First-principles data

[ωB97M-V/SMD//B3LYP-D4 with 12 explicit outer waters] [Au(C₂H₇NO)(H₂O)]⁺(aq) = [Au(C₂H₇NO)(OH)](aq) + H⁺(aq), ligand, in any protonation state: ethanolamine (remark: this method missed its lab check; the method's mean absolute error on like measurements is 1.6 log units): −log₁₀ Ka (T = 25 °C) = 5.0, ΔrG° at 25 °C = 28.4 kJ/mol
[PBE0-D3(BJ)/SMD//B3LYP-D4 with no outer waters and a literature proton hydration energy] the aqueous equilibrium [Y(NH2OH)(H2O)7]³⁺ ⇌ [Y(NH2O)(H2O)6]²⁺ + H2O + H⁺, ligand, in any protonation state: hydroxylamine (remark: the same calculation in ωB97M-V/SMD missed its lab check; the method's mean absolute error on like measurements is 4.1 log units): −log₁₀ Ka (T = 25 °C) = 6.1
[r2SCAN-D4/SMD//B3LYP-D4 with 12 explicit outer waters] the aqueous equilibrium [Ga(CH3N5)2(OH)2(H2O)2]⁺ ⇌ [Ga(CH2N5)(CH3N5)(OH)2(H2O)] + H2O + H⁺, ligand, in any protonation state: 5-aminotetrazolate (remark: the same calculation in ωB97M-V/SMD missed its lab check; the method's mean absolute error on like measurements is 2.6 log units; a structure keeps a stray imaginary mode): −log₁₀ Ka (T = 25 °C) = 4.1
[ωB97M-V/SMD//B3LYP-D4 with 12 explicit outer waters] aqueous protolysis reaction [Fe(C₂H₃N₃)₂(H₂O)₄]³⁺ ⇄ [Fe(C₂H₃N₃)₂(OH)(H₂O)₃]²⁺ + H⁺, ligand, in any protonation state: 1,2,4-triazole (remark: this method missed its lab check; the method's mean absolute error on like measurements is 1.6 log units): −log₁₀ Ka (T = 25 °C) = -1.5, ΔrG° at 25 °C = -8.3 kJ/mol
[PBE0-D3(BJ)/SMD//B3LYP-D4 with 12 explicit outer waters] ionization of the monoanion [TeO(C₂H₃O₂)(OH)₄]⁻ to the dianion [TeO₂(C₂H₃O₂)(OH)₃]²⁻ and H⁺ in aqueous media, ligand, in any protonation state: acetate (remark: the same calculation in ωB97M-V/SMD missed its lab check; the method's mean absolute error on like measurements is 2.2 log units): −log₁₀ Ka (T = 25 °C) = 7.3
[r2SCAN-D4/SMD//B3LYP-D4 with 12 explicit outer waters] reaction [Mn(C₆H₅O₇)(H₂O)₄]⁻ + H₂O ⇌ [Mn(C₆H₅O₇)(OH)(H₂O)₄]²⁻ + H⁺ in aqueous solution, ligand, in any protonation state: citrate (remark: the same calculation in ωB97M-V/SMD missed its lab check; the method's mean absolute error on like measurements is 2.6 log units): −log₁₀ Ka (T = 25 °C) = 12.7
[ωB97M-V/SMD//B3LYP-D4 with no outer waters and a literature proton hydration energy] reaction [Cr(C₂H₃O₂)(H₂O)₅]²⁺ ⇌ [Cr(C₂H₃O₂)(OH)(H₂O)₄]⁺ + H⁺ in aqueous solution, ligand, in any protonation state: acetate (remark: this method missed its lab check; the method's mean absolute error on like measurements is 4.1 log units): −log₁₀ Ka (T = 25 °C) = -2.2, ΔrG° at 25 °C = -12.4 kJ/mol
[ωB97M-V/C-PCM//B3LYP-D4 with no outer waters and a literature proton hydration energy] reaction [Bi(C₂H₅NO₂)(OH)(H₂O)₃]²⁺ ⇌ [Bi(C₂H₄NO₂)(OH)(H₂O)₃]⁺ + H⁺ in aqueous solution, ligand, in any protonation state: glycinate (remark: the same calculation in ωB97M-V/SMD missed its lab check): −log₁₀ Ka (T = 25 °C) = -4.2
[PBE0-D3(BJ)/SMD//B3LYP-D4 with 12 explicit outer waters] ionization equilibrium [Hg(C₂H₅NO₂)(OH)(H₂O)]⁺ ⇌ H⁺ + [Hg(C₂H₄NO₂)(OH)] + H₂O in aqueous media, ligand, in any protonation state: glycinate (remark: the same calculation in ωB97M-V/SMD missed its lab check; the method's mean absolute error on like measurements is 2.2 log units): −log₁₀ Ka (T = 25 °C) = 1.2
[r2SCAN-D4/SMD//B3LYP-D4 with no outer waters and a literature proton hydration energy] [Sc(C₄H₄O₆)(H₂O)₄]⁺(aq) = [Sc(C₄H₃O₆)(H₂O)₄](aq) + H⁺(aq), ligand, in any protonation state: L-tartrate (remark: the same calculation in ωB97M-V/SMD missed its lab check; the method's mean absolute error on like measurements is 4.0 log units): −log₁₀ Ka (T = 25 °C) = 2.6
[PBE0-D3(BJ)/SMD//B3LYP-D4 with 12 explicit outer waters] reaction [Cr(CH₃N₅)(OH)(H₂O)₄]²⁺ ⇌ [Cr(CH₃N₅)(OH)₂(H₂O)₃]⁺ + H⁺ in aqueous solution, ligand, in any protonation state: 5-aminotetrazolate (remark: the same calculation in ωB97M-V/SMD missed its lab check; the method's mean absolute error on like measurements is 2.2 log units): −log₁₀ Ka (T = 25 °C) = 5.9
[LC-ωPBE-D3(BJ)/SMD//B3LYP-D4 with no outer waters and a literature proton hydration energy] [Sn(C₂H₉N₂)(OH)(H₂O)₃]²⁺ = [Sn(C₂H₈N₂)(OH)]⁺ + 3 H₂O + H⁺ (aqueous), ligand, in any protonation state: ethylenediamine (remark: the same calculation in ωB97M-V/SMD missed its lab check; the method's mean absolute error on like measurements is 4.1 log units): −log₁₀ Ka (T = 25 °C) = -3.5
[r2SCAN-D4/SMD//B3LYP-D4 with 12 explicit outer waters] [Pd(C₂H₃O₂)(H₂O)₃]⁺(aq) = [Pd(C₂H₃O₂)(OH)(H₂O)₂](aq) + H⁺(aq), ligand, in any protonation state: acetate (remark: the same calculation in ωB97M-V/SMD missed its lab check; the method's mean absolute error on like measurements is 2.6 log units): −log₁₀ Ka (T = 25 °C) = 3.4
[PBE0-D3(BJ)/SMD//B3LYP-D4 with 12 explicit outer waters] aqueous dissociation ([TiO(C₃H₄O₄)(H₂O)₄]^2+ = [TiO(C₃H₃O₄)(H₂O)₃]^+ + H₂O + H^+), ligand, in any protonation state: malonate (remark: the same calculation in ωB97M-V/SMD missed its lab check; the method's mean absolute error on like measurements is 2.2 log units): −log₁₀ Ka (T = 25 °C) = -5.6
[LC-ωPBE-D3(BJ)/SMD//B3LYP-D4 with no outer waters and a literature proton hydration energy] the aqueous equilibrium [ScF3(H2O)3] ⇌ [ScF3(OH)(H2O)2]⁻ + H⁺ (remark: the same calculation in ωB97M-V/SMD missed its lab check; the method's mean absolute error on like measurements is 4.1 log units): −log₁₀ Ka (T = 25 °C) = 11.7
[PBE0-D3(BJ)/SMD//B3LYP-D4 with no outer waters and a literature proton hydration energy] formation of [B(C₂H₄NO₂)(OH)₃]⁻ from [B(C₂H₄NO₂)(OH)₂] and H₂O in aqueous solution with release of H⁺, ligand, in any protonation state: glycinate (remark: the same calculation in ωB97M-V/SMD missed its lab check; the method's mean absolute error on like measurements is 4.1 log units): −log₁₀ Ka (T = 25 °C) = 13.2